Simulation summary

Formula; Space group; Functional; Remark; Mean density of states in a window of roughly ±0.4 eV centred on EF [states/eV per atom]
La₂Sb; Pnma; LDA; -; 1.045
TiNiSi; P-62m; r2SCAN; doubtful: the average over energy may be far from the value at the Fermi level itself, and can even change the other way; 0.591